Computed values

Compound & Space group & Method & Result \\
\hline
ScHf5N5 & C2/m & linear response in r²SCAN & dimensionless e-ph coupling constant 0.53 \\
nordenskiöldine (CaSn(BO3)2) & - & r²SCANh & static dielectric constant κ 8.3 \\